Simulation summary

TiNbVW [F4̄3m] | PET-OMAD-S (machine-learned potential) | formation energy per atom 0.0 eV atom⁻¹
NaBeSb [P63/mmc] | r²SCAN | highest Γ-point phonon frequency of the simulation cell 529.4 cm⁻¹
HgSb₂Se₂Cl₂ [C2/m] | HSE06 (remark: doubtful: it includes the strain energy of another functional's geometry) | formation energy per atom -0.4 eV atom⁻¹
YCd₂SbO₆ [R3] | r²SCAN | directional harmonic mean hole mass ⟨1/m_h*⟩⁻¹ 2.934 m_0
RhCuTe₄ [P2/m], -0.8% uniaxial strain along [100] | SevenNet-l3i5 (machine-learned potential) (remark: without LO-TO splitting) | highest-frequency Γ mode without LO–TO splitting 187 cm⁻¹
SrMgTe₂ [R3̄m] | HSE06+BSE | n at 589 nm including e–h interaction 3.069
CsCuClI [Cmcm] | MACE-MPA-0 (machine-learned potential) | G_VRH 6.79 GPa | Young's modulus (Voigt–Reuss–Hill average) 17.44 GPa | highest Γ-point phonon frequency of the simulation cell 213.8 cm⁻¹ | VRH Poisson's ratio 0.283 | polycrystalline longitudinal sound velocity 2.310 km/s | speed of sound (shear waves, polycrystal) 1.270 km/s
SrMo2Si2C [P4/mmm], +2.4% shear strain between [100] and [001] | vdW-DF3-opt1 | density of states N(E) averaged over approximately E_F ± 0.2 eV 0.483 states/eV per atom
TaSn₃Se₈ [P2/m] | rVV10 | density of states N(E) averaged over approximately E_F ± 0.4 eV 0.292 states/eV per atom | G_VRH 17.52 GPa | Young's modulus (Voigt–Reuss–Hill average) 44.92 GPa | VRH Poisson's ratio 0.282
PNO₂F₆ [Cmmm] | HSE06+D3 | unit-cell parameter a 6.484 Å | unit-cell parameter c 5.265 Å | density ρ 2.608 g cm⁻³ | average distance from each atom to its closest neighbor 1.464 Å | shortest P–neighbor distance in the first coordination shell 1.602 Å | distance from phosphorus to the furthest atom in its first coordination sphere 1.617 Å
KLiSnS₂ [C2/m] | HSE06 | calculated bandgap 2.4 eV
InAlSe₃ [R32] | N12-SX | calculated bandgap 1.0 eV